Task: estimate the DFT-HSE06 result for an antimony atom occupying a zirconium lattice site (Sb_Zr) in a sheet of ZrNbSe4 (1 of 6 replaced).
Answer: substitution energy 3.6 eV

Task: estimate the DFT-r2SCAN result for Pd substituting for Pt in Nb7Pt [R-3m] (1 in 4).
Answer: substitution energy 1.1 eV

Task: estimate the DFT-PBEsol result for a titanium atom occupying a hafnium lattice site (Ti_Hf) in Hf2Pt9Zn [P4/mmm, #123] (1 of 8 replaced).
Answer: substitution energy 0.8 eV

Task: estimate the PET-OMat-S (machine-learned potential) result for Mg substituting for Pt in fluorite-type PtAl2 [Fm-3m] (1 in 8).
Answer: substitution energy 3.6 eV